Task: estimate the LDA result for the 8-formula-unit SrTiO₃ perovskite supercell with 1 La substituted for Sr and 1 Ga for Ti (one quasi-random cell, stress-free, space group P1, pseudocubic axes a ≤ b ≤ c, single domain at 0 K and fixed strain) (remark: the same calculation in r2SCAN+rVV10 missed its lab check; functionals disagree on how polar it is; the cell is polar, so this may be a frozen ferroelectric's response; omits the quantum motion that keeps real SrTiO3 non-polar).
Answer: average static permittivity ⟨ε_s⟩ 211, a-axis static dielectric constant 171, b-axis static k value 261 and static permittivity ε_c 202

Task: estimate the r²SCAN result for polar orthorhombic (Pca21) HfO2 with Zr on 50% of the cation sites, with the dopants filling adjacent cation planes in turn, normal to the polar phase's c axis (stress-free, Hf16Zr16O64 cell).
Answer: mean strain-clamped static permittivity, electronic plus ionic 23.6, κ along the long axis a (static, fixed strain) 20.5, constant-strain static dielectric constant, b-axis component 25.9 and ε_33^S (static, polar axis c) 24.5

Q: What does GGA-PBEsol give for perovskite CaTiO₃ with 1 Sc_Ti and 1 Nb_Ti substitutions in 8 formula units (lowest arrangement found, stress-free, space group P1, pseudocubic axes a ≤ b ≤ c, single domain at 0 K and fixed strain) (remark: the same calculation in r2SCAN+rVV10 missed its lab check; the cell is polar, so this may be a frozen ferroelectric's response; r2SCAN+rVV10 overestimates undoped CaTiO3's permittivity)?
A: The average static permittivity ⟨ε_s⟩ is 212, the a-axis static dielectric constant is 260, the b-axis static k value is 251 and the static permittivity ε_c is 125.

Task: estimate the LDA result for monoclinic P21/c HfO₂ with 3.12% cation-site Mg doping and 1.56% of O sites vacant for charge compensation (clamped to the polar phase's (001) plane at +2% biaxial strain, in its own lowest orientation, one quasi-random Hf31MgO63 cell) (remark: not checked against measurements).
Answer: mean strain-clamped static permittivity, electronic plus ionic 17.1, static permittivity normal to the film at fixed strain, with its long axis in the film's plane and its twofold axis in the film's plane 19.4, mean high-frequency relative permittivity 4.89, smallest principal static relative permittivity, strain-clamped 14.4, middle eigenvalue of the static dielectric tensor at fixed strain 17.4 and maximum principal static dielectric constant, strain-clamped 19.4

Task: estimate the GGA-PBEsol result for r-TiO₂ (rutile phase) ((101) film at -2% biaxial strain, space group P21/c, the ideal rutile cell's axes, single domain at 0 K and fixed strain) (remark: the same calculation in r2SCAN+rVV10 missed its lab check; functionals disagree over twofold along one direction; undoped rutile TiO2 comes out much too soft).
Answer: average static permittivity ⟨ε_s⟩ 325, static relative permittivity along the film normal 570, a-axis static dielectric constant 294, b-axis static k value 218 and static permittivity ε_c 463

Task: estimate the LDA result for P42/nmc tetragonal HfO₂ containing 3.12% aluminum and 3.12% tantalum on the metal sites (stress-free, one quasi-random Hf30AlTaO64 cell) (remark: the same calculation in r2SCAN+rVV10 missed its lab check; the cell is held, and may deform if free; functionals disagree widely).
Answer: mean strain-clamped static permittivity, electronic plus ionic 59.4, smallest principal static relative permittivity, strain-clamped 18.7, middle eigenvalue of the static dielectric tensor at fixed strain 73.8 and maximum principal static dielectric constant, strain-clamped 85.8

Task: estimate the r2SCAN+rVV10 result for t-phase (P42/nmc) ZrO₂ with Gd and Ce dopants on 6.25% and 3.12% of the cation sites and compensating vacancies on 1.56% of the O sublattice (stress-free, one quasi-random Zr29Gd2CeO63 cell) (remark: this method missed its lab check).
Answer: mean strain-clamped static permittivity, electronic plus ionic 40.0, smallest principal static relative permittivity, strain-clamped 22.7, middle eigenvalue of the static dielectric tensor at fixed strain 45.2 and maximum principal static dielectric constant, strain-clamped 52.1

Task: estimate the HSE result for monoclinic (P21/c) ZrO2 with Be on 6.25% of the cation sites and compensating vacancies on 3.12% of the O sites (stress-free, one quasi-random Zr30Be2O62 cell).
Answer: mean strain-clamped static permittivity, electronic plus ionic 17.9, smallest principal static relative permittivity, strain-clamped 15.6, middle eigenvalue of the static dielectric tensor at fixed strain 18.4 and maximum principal static dielectric constant, strain-clamped 19.7

Task: estimate the r²SCAN result for Si-doped monoclinic ZrO₂ (P21/c) with 12.5% of cation sites substituted (stress-free, one quasi-random Zr28Si4O64 cell) (remark: the monoclinic phase is strongly distorted; a more distorted form of the stress-free monoclinic phase is lower).
Answer: mean strain-clamped static permittivity, electronic plus ionic 21.8, smallest principal static relative permittivity, strain-clamped 18.2, middle eigenvalue of the static dielectric tensor at fixed strain 22.1 and maximum principal static dielectric constant, strain-clamped 24.9

Q: What does r2SCAN+rVV10 give for Si-doped monoclinic ZrO₂ (P21/c) with 18.8% of cation sites substituted (stress-free, one quasi-random Zr26Si6O64 cell) (remark: the monoclinic phase is strongly distorted; a more distorted form of the stress-free monoclinic phase is lower)?
A: The mean strain-clamped static permittivity, electronic plus ionic is 20.4, the smallest principal static relative permittivity, strain-clamped is 17.1, the middle eigenvalue of the static dielectric tensor at fixed strain is 19.9 and the maximum principal static dielectric constant, strain-clamped is 24.1.

Q: What does LDA give for polar orthorhombic (Pca21) ZrO2 ((001) film at -3% biaxial strain) (remark: not checked against measurements)?
A: The mean strain-clamped static permittivity, electronic plus ionic is 22.7, the low-frequency dielectric constant along the growth direction at constant strain is 24.9, the mean high-frequency relative permittivity is 5.52, the κ along the long axis a (static, fixed strain) is 19.5, the constant-strain static dielectric constant, b-axis component is 23.8 and the ε_33^S (static, polar axis c) is 24.9.

Q: What does LDA give for monoclinic P21/c Hf₀.₅Zr₀.₅O₂ with 6.25% cation-site Lu doping and 1.56% of O sites vacant for charge compensation (stress-free, one quasi-random Hf15Zr15Lu2O63 cell)?
A: The mean strain-clamped static permittivity, electronic plus ionic is 18.1, the smallest principal static relative permittivity, strain-clamped is 15.1, the middle eigenvalue of the static dielectric tensor at fixed strain is 18.8 and the maximum principal static dielectric constant, strain-clamped is 20.3.